At the DFT-PBEsol level, AlAs (F4̄3m, #216) (shear plane (111), shear direction [112̄], remaining stresses zero) (remark: not checked against measurements; another distortion may set in much earlier) shows an engineering shear strain at peak shear stress of 31.5 %.
At the RPBE level, SiC (F4̄3m, #216) (shear plane (111), shear direction [1̄1̄2], remaining stresses zero) (remark: not checked against measurements) shows an engineering shear strain at peak shear stress of 29.5 %.
According to DFT-PBEsol, Si (Fd-3m) (in shear on (111) along [11-2], other stresses relaxed) (remark: not checked against measurements) has an engineering shear strain at peak shear stress of 28 %.
According to DFT-PBEsol, MoSi₂ (I4/mmm, #139) (C11b crystal, shear plane (010), shear direction [100], cell otherwise free to relax) (remark: not checked against measurements; in r2SCAN an instability sets in before the peak) has an engineering shear strain at peak shear stress of 28 %.
According to DFT-PBEsol, Mo (Im-3m) (in shear on (112) along [-1-11], other stresses relaxed) (remark: not checked against measurements) has an engineering shear strain at peak shear stress of 17.5 %.
According to DFT-PBEsol, Al (Fm3̄m, #225) (shear plane (001), shear direction [110], remaining stresses zero) (remark: not checked against measurements; in r2SCAN an instability sets in before the peak) has an engineering shear strain at peak shear stress of 21 %.
At the DFT-PBEsol level, C (Fd-3m) (in shear on (001) along [100], other stresses relaxed) (remark: not checked against measurements; in r2SCAN an instability sets in before the peak) shows an engineering shear strain at peak shear stress of 35 %.